Simulation summary

DFT-r2SCAN run on K6H2ClF3 in C2/m finished: r2SCAN gap without SOC = 4.17 eV
DFT-r2SCAN run on Nb₃Rh₃Pt₂ in Pmmm, no. 47 finished: enthalpy of formation = -0.61 eV atom⁻¹
DFT-r2SCAN run on Ti₂Nb₃Mo₂ in C2/m, no. 12 finished: unscreened free-electron (Drude) plasma energy = 4.76 eV, minimum Drude plasma frequency over polarization directions = 3.85 eV, first (lowest) plasmon energy = 10.60 eV, localised surface plasmon Q factor (−ε1/ε2) for 633 nm light = 0.18, total solar absorptance of an opaque surface = 33 %, VLT (10 nm film) = 18 %
r2SCAN+rVV10 run on RbTlPaBr₆ in P3̄1c, no. 163 finished: spontaneous magnetization = 0.032 T
DFT-r2SCAN run on YCu₅In₇ in Imm2, no. 44 finished: Y 4d PDOS per atom integrated over occupied states = 2.4, occupied Y 4d band center relative to the Fermi level = -2.36 eV, Cu 3d PDOS per atom integrated over occupied states = 9.7, occupied Cu 3d band center relative to the Fermi level = -3.47 eV, In 5s PDOS per atom integrated over occupied states = 1.1, occupied In 5s band center relative to the Fermi level = -6.12 eV
r2SCAN+U run on RaCrF₆ in C2/m, no. 12 finished: average spin moment ms per Cr site including the moments it induces = 2 μB
r2SCAN+rVV10 run on TlPCl₃ in P1̄, no. 2 finished: cell volume per atom = 31.5 A^3/atom
DFT-r2SCAN run on Rb₂Cr₄O₁₃ in P2₁/c, no. 14 finished: closest Cr–O contact distance = 1.57 angstrom, closest Rb–O contact distance = 2.89 angstrom